{"compound": "trigonal SnSiTe3", "space_group": "P-31m", "method": "hybrid DFT (HSE06)", "calculated band gap [eV]": 0.00}